Calculated properties

Formula; System; Functional; Remark; Result
dimerized Si(100)-(2×1) with one terminal Si-Br bond per dimer atom; etch step (*Si)2(*SiBr)SiBr + HF(g) → (*Si)2(*SiBr)SiF + HBr(g) (HF replacing Br), 1.18 nm² cell; r²SCAN+rVV10; not checked against measurements; "pre-reaction adsorption energy (negative = favorable) -0.25 eV; ΔE (separated reactants → separated products) -0.17 eV; energy of the adsorbed products relative to the separated reactants -0.37 eV; desorption energy of the gas-phase product 0.21 eV"
silanol-terminated SiO₂(101) in the α-cristobalite structure, αOH = 4.9 OH/nm² (single silanols only); "reaction O-WF5* + AlEt3 → O-WEtF4* + AlEt2F (ligand swap with a co-reactant; following O-H* + WF6 → O-WF5* + HF; the grafted W is bonded to one O of the surface), 1.63 nm² cell"; rev-vdW-DF2//r²SCAN+rVV10; not checked against measurements; "adsorption energy prior to reaction, negative for binding -1.09 eV; ΔE_rxn from the separated reactants to the separated products -0.46 eV; reaction energy from separated reactants to separated products, best site found -0.58 eV; reaction energy ΔE, separated reactants → adsorbed products (before desorption) -1.79 eV; E_des of the gaseous product 1.33 eV"